Task: estimate the GGA-PBE result for Ba2TiTaO6 (P4/mmm).
Answer: density 7.334 g cm⁻³, mean nearest-neighbour distance 2.185 Å, a 4.075 Å, lattice parameter c 8.173 Å and average distance from the Ti site to its 6 nearest neighbors 2.048 Å

Task: estimate the GGA-PBE result for KAgN2O4 (Cm).
Answer: formation energy per atom -0.6 eV atom⁻¹

Task: estimate the r2SCAN meta-GGA result for HfZr₃Se₈ (Cmmm, No. 65).
Answer: N(E) within ~0.4 eV of E_F 0.463 states/eV per atom

Q: What does PET-OMat-S (machine-learned potential) give for La₄PdNiO₈ (C2/m, No. 12) (remark: not the ground state; without LO-TO splitting)?
A: The highest-frequency Γ mode without LO–TO splitting is 705 cm⁻¹.

Task: estimate the GGA-PBEsol result for GeSi₂N₄ (P2₁/m, No. 11).
Answer: average volume per atom 11 Å³/atom

Task: estimate the GGA-PBEsol result for PbBiO₂Cl (Cmcm, No. 63) (-2% biaxial strain in the (100) plane) (remark: without LO-TO splitting).
Answer: highest-frequency Γ mode without LO–TO splitting 538 cm⁻¹

Task: estimate the GGA-PBEsol result for PdAu (R-3m) (+2.4% biaxial strain in the (10-10) plane).
Answer: N(E) within ~0.2 eV of E_F 0.650 states/eV per atom, average band velocity magnitude at E_F 5.131 10⁵ m/s, strain energy 10.85 meV per atom and mean in-plane stress σ_∥ (positive = tensile) 4.791 GPa

Task: estimate the GGA-PBEsol result for Cs₂SnGeI₆ (P4/mmm, No. 123).
Answer: a 6.018 Å, lattice parameter c 11.99 Å, density 4.659 g cm⁻³ and mean nearest-neighbour distance 3.210 Å

Q: What does GGA-PBEsol give for Sc₃Al₅N₈ (Pm, No. 6)?
A: The static dielectric constant is 11.

Task: estimate the CHGNet 0.3.0 (machine-learned potential) result for BaSrTi₂O₆ (P4/mmm, No. 123) (-1.2% biaxial strain in the (100) plane).
Answer: strain energy 3.336 meV per atom and mean in-plane stress σ_∥ (positive = tensile) -3.529 GPa

Task: estimate the GGA-PBEsol result for YScFe₄ (F4̄3m, No. 216) (-0.5% biaxial strain in the (001) plane).
Answer: N(E) within ~0.2 eV of E_F 0.805 states/eV per atom, spin polarisation of the electronic states near the Fermi level 11.53 %, maximum local spin moment 1.624 Bohr magnetons, strain energy 0.406 meV per atom and mean in-plane stress σ_∥ (positive = tensile) -0.973 GPa

Task: estimate the GGA-PBEsol result for collinsite (Ca₂MgH₄P₂O₁₀) (+2% biaxial strain in the (001) plane, other dimensions held).
Answer: harmonic average of the effective mass of holes over crystal directions 3.073 m0, strain energy 4.185 meV per atom and mean in-plane stress σ_∥ (positive = tensile) 3.812 GPa

Task: estimate the PW91 result for InGa₂P₃ (P3m1, No. 156) (remark: doubtful: it includes the strain energy of another functional's geometry).
Answer: formation energy per atom -0.3 eV atom⁻¹

Task: estimate the DFT-LDA result for InAl₄As₄Sb (Imm2, No. 44) (-2.4% uniaxial strain along [100]).
Answer: average volume per atom 24 Å³/atom

Task: estimate the GGA-PBE result for Sr2ZrSnO6 (C2/m) (-0.75% biaxial strain in the (001) plane).
Answer: average volume per atom 14 Å³/atom

Q: What does PBE+D3(BJ) give for MoTeSe (R3m)?
A: The computed E_g^dir is 1.368 eV.

Task: estimate the GW (G₀W₀@PBE) result for anatase-type SnO₂ (-1.5% biaxial strain in the (100) plane).
Answer: computed energy band gap 3.4 eV
In the lab, unstrained SnO2 (phase not stated) shows a band gap of 3.6 eV (macroscopic bulk).

Task: estimate the r2SCAN meta-GGA result for FeVO₄ (Cmcm, No. 63) (+2.25% shear strain between [001] and [010]) (remark: not the ground state).
Answer: mean nearest-neighbour distance 1.755 Å, shortest bond length from V to its first coordination sphere 1.668 Å and maximum distance from V to its first-shell neighbors 1.778 Å

Q: What does PBE+D3(BJ) give for SnVS₄ (P6̄m2, No. 187)?
A: The N(E) within ~0.2 eV of E_F is 0.481 states/eV per atom, the spin polarisation of the electronic states near the Fermi level is -52.16 % and the maximum local spin moment is 0.659 Bohr magnetons.

Q: What does rev-vdW-DF2 give for W5Ge3 (P63/mcm) (+2.25% biaxial strain in the (0001) plane, other dimensions held)?
A: The computed energy band gap is 0.0 eV.

Q: What does GGA-PBE give for PbV5Ge6 (P3m1) (remark: doubtful: the cell's symmetry or starting geometry may have kept it from a lower structure)?
A: The formation energy per atom is 0.4 eV atom⁻¹.

Task: estimate the r2SCAN+rVV10 result for SnGeSe₂ (Pmn2₁, No. 31) (+1.2% biaxial strain in the (010) plane).
Answer: computed energy band gap 0.8 eV

Q: What does GGA-PBE give for MnFe₂CoB₂ (Cm, No. 8) (+0.8% biaxial strain in the (001) plane)?
A: The net magnetic moment μ is 0.9 μB per atom.

Q: What does PET-MAD-S 1.6 (machine-learned potential) give for Ga₃AlP₃Sb (Amm2, No. 38)?
A: The lowest q = 0 optical phonon frequency ν_opt (minus sign if imaginary) is 56.56 cm⁻¹.